Calculated properties

TPSS gives H incorporated on the O sublattice (H_O) (next to 2 Ru) in tetragonal RuTiSr2O6 in P4/mmm, tetragonal (1 out of 24) a density of states within about 0.4 eV of the Fermi energy of 0.414 states/eV per atom. optB88-vdW gives tetragonal silver monoxide in P42/mmc, tetragonal a density of states within about 0.4 eV of the Fermi energy of 0.489 states/eV per atom. LDA gives monoclinic MoW6Ta in P2/m, monoclinic a density of states within about 0.4 eV of the Fermi energy of 0.443 states/eV per atom. r²SCAN predicts that monoclinic SnSi4C3Ge2 in Cm, monoclinic has a density of states within about 0.4 eV of the Fermi energy of 0.150 states/eV per atom. GGA-PBEsol gives wolfram a density of states within about 0.4 eV of the Fermi energy of 0.464 states/eV per atom. WC predicts that Ta2NbV3N6 in P-6 has a density of states within about 0.4 eV of the Fermi energy of 0.238 states/eV per atom. rev-vdW-DF2 predicts that monoclinic SbOBr3 in C2/m, monoclinic (remark: doubtful: the average over energy may be far from the value at the Fermi level itself, and can even change the other way) has a density of states within about 0.4 eV of the Fermi energy of 0.422 states/eV per atom. r²SCAN predicts that trigonal BiSn2Cu3 in P-3m1, trigonal has a density of states within about 0.4 eV of the Fermi energy of 0.369 states/eV per atom.